{"compound": "AlInCu2S4", "space_group": "I-42m, no. 121", "system": "-3% axial strain in the [001] direction", "method": "HISS", "lowest optical phonon at the zone centre (negative if imaginary) [cm⁻¹]": 79.92}
{"compound": "TaPt2", "space_group": "Immm", "method": "PET-OMAD-S (machine-learned potential)", "lowest optical phonon at the zone centre (negative if imaginary) [cm⁻¹]": 105.3}
{"compound": "Cs2NaRhCl6", "space_group": "P-3m1", "method": "r²SCAN", "lowest optical phonon at the zone centre (negative if imaginary) [cm⁻¹]": 42.82, "mean electronic relative permittivity": 2.859, "long-wavelength refractive index (mean over directions)": 1.691, "birefringence (extraordinary less ordinary index)": -0.045}
{"compound": "Mo3WSSe7", "space_group": "P3m1, no. 156", "system": "pressurized to 4.5 GPa", "method": "GFN1-xTB (tight binding)", "lowest optical phonon at the zone centre (negative if imaginary) [cm⁻¹]": 22.37}
{"compound": "D022 Pd3Ta", "space_group": "I4/mmm, no. 139", "system": "under biaxial strain of -1.5% in the (001) plane", "method": "HSE", "lowest optical phonon at the zone centre (negative if imaginary) [cm⁻¹]": 120.2}
{"compound": "GaPtNb", "space_group": "F-43m, no. 216", "method": "PET-OMat-S (machine-learned potential)", "lowest optical phonon at the zone centre (negative if imaginary) [cm⁻¹]": 181.8}
{"compound": "Pd4Ba4Te3Se", "space_group": "Imm2, no. 44", "method": "GGA-PBEsol", "lowest optical phonon at the zone centre (negative if imaginary) [cm⁻¹]": 53.70}
{"compound": "TlCuSe2", "space_group": "I-42d, no. 122", "system": "in the CuInSe2 lattice", "method": "PET-OMat-S (machine-learned potential)", "lowest optical phonon at the zone centre (negative if imaginary) [cm⁻¹]": 41.05}
{"compound": "ZnZr4Mg", "space_group": "P4/mmm, no. 123", "method": "SevenNet-l3i5 (machine-learned potential)", "lowest optical phonon at the zone centre (negative if imaginary) [cm⁻¹]": 65.90}
{"compound": "InAg4Sn", "space_group": "C2/m", "system": "on the lattice of AuAg4Sn", "method": "r²SCAN", "lowest optical phonon at the zone centre (negative if imaginary) [cm⁻¹]": 61.35}
{"compound": "Rh10SnPb", "space_group": "C2/m", "method": "GGA-PBEsol", "lowest optical phonon at the zone centre (negative if imaginary) [cm⁻¹]": 75.57}
{"compound": "Cu2MgBaP2", "space_group": "P-3m1, no. 164", "system": "under biaxial strain of +1% in the (11-20) plane", "method": "GGA-PBEsol", "lowest optical phonon at the zone centre (negative if imaginary) [cm⁻¹]": 79.56}
{"compound": "tetrafluorosilane", "space_group": "I-43m, no. 217", "system": "pressurized to 8 GPa", "method": "LDA", "lowest optical phonon at the zone centre (negative if imaginary) [cm⁻¹]": 220.1}
{"compound": "MoPt2Cu", "space_group": "P4/mmm", "method": "r²SCAN", "lowest optical phonon at the zone centre (negative if imaginary) [cm⁻¹]": 95.76}
{"compound": "In2PSb", "space_group": "R3m", "system": "on the lattice of In2AsSb", "method": "PET-MAD-S 1.6 (machine-learned potential)", "lowest optical phonon at the zone centre (negative if imaginary) [cm⁻¹]": 32.95}
{"compound": "FeMoCr2", "space_group": "Fm-3m, no. 225", "system": "in the V2MoFe lattice", "method": "GGA-PBEsol", "lowest optical phonon at the zone centre (negative if imaginary) [cm⁻¹]": 166.6}
{"compound": "NiMo", "space_group": "P4/mmm, no. 123", "system": "in the MoIr lattice", "method": "GGA-PBEsol", "lowest optical phonon at the zone centre (negative if imaginary) [cm⁻¹]": 132.3}
{"compound": "Fe2CoPt2Ni", "space_group": "P4mm", "method": "GGA-PBEsol", "lowest optical phonon at the zone centre (negative if imaginary) [cm⁻¹]": 68.33}
{"compound": "NaB2NbO6", "space_group": "R-3, no. 148", "method": "r2SCAN+D3(BJ)-ATM", "lowest optical phonon at the zone centre (negative if imaginary) [cm⁻¹]": 165.9, "mean electronic relative permittivity": 3.590, "long-wavelength refractive index (mean over directions)": 1.895, "birefringence (extraordinary less ordinary index)": -0.308}
{"compound": "Pt2AuIn", "space_group": "P4/mmm", "method": "GGA-PBEsol", "lowest optical phonon at the zone centre (negative if imaginary) [cm⁻¹]": 90.47}
{"compound": "BaMgSb", "space_group": "I4/mmm", "method": "r²SCAN", "lowest optical phonon at the zone centre (negative if imaginary) [cm⁻¹]": 52.28}
{"compound": "GaRhFeZr", "space_group": "F-43m, no. 216", "system": "pressurized to 9 GPa", "method": "r²SCAN", "lowest optical phonon at the zone centre (negative if imaginary) [cm⁻¹]": 207.9}
{"compound": "zirconium(IV) telluride", "space_group": "R-3m, no. 166", "system": "pressurized to 3 GPa", "method": "HSE06+D3(BJ)", "lowest optical phonon at the zone centre (negative if imaginary) [cm⁻¹]": 107.6}
{"compound": "RuO4", "space_group": "I-42m", "system": "at 6 GPa", "method": "rVV10", "lowest optical phonon at the zone centre (negative if imaginary) [cm⁻¹]": 161.2}